First-principles data

- cubic GaAl3As4 (No. 215): HSE06 theoretical least direct gap 2.09 eV, theoretical band gap with spin-orbit coupling 1.82 eV [lab value: Ga0.25Al0.75As (alloy, F-43m): smallest direct gap 2.42 eV (300 K, Schottky barrier photoresponse), band gap 2.0 eV (300 K, indirect, Schottky barrier photoresponse)]
- triclinic Hf4Ti11WO32 (No. 1), non-spin-polarized: HSE06 volume 11 Å³/atom
- rhombohedral LaMo6Se6S2 (No. 148): PBEsol bulk modulus 85 GPa
- tetragonal Ba2AcSF5 (No. 129), He_i center: SCAN change of the cell's net moment with one He atom added 0.00 μB
- CsGaS2-mC64 (110) surface (No. 15): r2SCAN surface energy 0.3 J/m2
- ZnBeTe2 (R3m), (01-18) surface: r2SCAN surface energy 0.3 J/m2
- tetragonal Ti5AlPb2 (No. 123): r2SCAN density 7.42 g/cm³, energy above competing phases 164 meV/atom, cohesive energy 4.16 eV/atom, states at Fermi level 0.82 per eV per atom
- triclinic LuW15O48 (No. 1): r2SCAN+U theoretical band gap 0.0 eV
- trigonal HfZr2Se6 (No. 164): r2SCAN+D4 shear modulus 22 GPa, Young's modulus 52 GPa
- Ba8Mo8O31(O2) (P1): DD-r2SCANH with spin-orbit coupling theoretical band gap 6.3 eV
- tetragonal HgSnAs2 (No. 115): r2SCAN+rVV10 formation energy 0.0 eV/atom
- monoclinic Mg2ZnTe3 (No. 9): r2SCAN+rVV10 magnetic moment 0.0 μB/atom
- cubic LuNi4Sn (No. 216): r2SCAN magnetic moment 0.0 μB/atom
- orthorhombic SrLaInSeS3 (No. 62): HSE06 theoretical least direct gap 2.48 eV, theoretical band gap with spin-orbit coupling 2.39 eV
- orthorhombic MgGaAlON2 (No. 36): HSE06 theoretical band gap 3.1 eV
- C15 ZrZn2: r2SCAN formation energy -0.4 eV/atom [lab value: formation enthalpy -148 kJ/mol (298 K)]
- monoclinic Zn2Be2TeSe3 (No. 7), Sb_Se center: the study of a defect (r2SCAN, against HSE06's band edges, with one trapped carrier's self-interaction removed) defect's formation energy in mid-gap, under the growth that favours it 0.88 eV
- monoclinic La3Zr4Ti2N9 (No. 12): PBEsol bulk modulus 211 GPa
- tetragonal MgCdSe2 (No. 115): r2SCAN formation energy -1.1 eV/atom
- triclinic In2AsO4I (No. 2): r2SCAN+rVV10 magnetic moment 0.0 μB/atom
- Ni10Pd6B (Im-3m): r2SCAN magnetic moment 0.5 μB/atom
- tetragonal Ti15Ga5Sn4 (No. 140): r2SCAN shear modulus 69 GPa, Young's modulus 173 GPa
- Rb3Ta3W13S32 (P-6m2): HSE06 theoretical band gap with spin-orbit coupling 1.90 eV
- monoclinic Zn8AuSb16F63 (No. 8): rev-vdW-DF2 magnetic moment 0.0 μB/atom